Computed values

Formula; System; Functional; Slab HOMO energy vs. vacuum before reaction [eV]; Position of the initial slab's lowest empty electronic state relative to E_vac [eV]; Position of the slab's highest filled level on the vacuum scale following the reaction and release of any volatile product [eV]; E_LUMO of the reacted slab vs. vacuum (any gas-phase product removed) [eV]
OH-terminated α-cristobalite SiO2(101) with 4.9 OH nm⁻² as single silanols; "reaction Ta-O-H* + ZnEt2 → Ta-O-ZnEt* + C2H6 (next cycle's ligand exchange; following O-H* + TaCl5 → O-TaCl4* + HCl and then O-TaCl4* + H2O → O-TaCl3(OH)* + HCl and then O-TaCl3(OH)* + H2O → O-TaCl2(OH)2* + HCl and then O-TaCl2(OH)2* + H2O → O-TaCl(OH)3* + HCl and then O-TaCl(OH)3* + H2O → O-Ta(OH)4* + HCl; the grafted Ta is bonded to one O and one OH of the surface), cell area 1.63 nm²"; r2SCAN+rVV10; -7.53; -1.79; -6.36; -1.85